* HF attack on a TaO(OH)<sub>2</sub>-OTaO(OH)<sub>2</sub> cluster representing Ta<sub>2</sub>O<sub>5</sub> with Ta–O bond rupture in aqueous medium, pathway with the entering group first bound to the metal, at 1 M etchant with 2 more explicit waters: ωB97M-V/SMD//B3LYP-D4 (remark: this method missed its lab check; the vibrations don't confirm a saddle; includes the metal's uptake of water; the metal may hold too few waters; forms with a further bridge, which can be much lower, were left out) electronic energy of TS2 (Ta-O bond cleavage) relative to the separated reactants -95.9 kJ/mol
* F⁻-induced scission of the Ti–O bond of TiF<sub>3</sub>-OSi(OH)<sub>3</sub> (a model cluster for Ti silicate) in water, pathway with the entering group first bound to the metal, at 1 M etchant with 3 more explicit waters: ωB97M-V/SMD//B3LYP-D4 (remark: this method missed its lab check; the vibrations don't confirm a saddle; includes the metal's uptake of water; the metal may hold too few waters; forms with a further bridge, which can be much lower, were left out) electronic energy of TS2 (Ti-O bond cleavage) relative to the separated reactants -117.6 kJ/mol
* the aqueous cleavage of the Si-Ge bond of SiH(GeH3)2-GeH3 (a cluster model of SiGe) by HF2⁻ with NH4⁺, 3 further explicit waters, etchant at 1 mol/L, its parts already together, associative path: ωB97M-V/SMD//B3LYP-D4 (remark: this method missed its lab check; no saddle was found, so a constrained structure stands in for it) ΔE(TS2, Si–Ge cleavage + H transfer) vs. separated reactants 43.2 kJ/mol
* H<sub>2</sub>O<sub>2</sub> oxidation of the Si–H bond in Si(OSiH<sub>3</sub>)(SiH<sub>3</sub>)<sub>2</sub>-H in water in the presence of NH<sub>3</sub> (cluster model of native oxide on Si), 1 mol dm⁻³ preassociated etchant, 3 further water molecules treated explicitly, oxidation in more than one elementary step: ωB97M-V/SMD//B3LYP-D4 (remark: this method missed its lab check; probably too high, as this functional overestimates saddles with a long O-O bond) TS2 electronic energy relative to separated reactants (H-O forms, Si-H breaks, O-O breaks, H transfer) 21.0 kJ/mol
* the aqueous cleavage of the Al-P bond of AlCl2(H2O)-PH2 (a cluster model of AlP) by acid hydrolysis with H3O⁺, 3 further explicit waters, etchant at 1 mol/L, hydrolysis: ωB97M-V/SMD//B3LYP-D4 (remark: this method missed its lab check; the vibrations don't confirm a saddle; includes the metal's uptake of water; the metal may hold too few waters) electronic energy of TS2 (Al-P bond cleavage) relative to the separated reactants -140.8 kJ/mol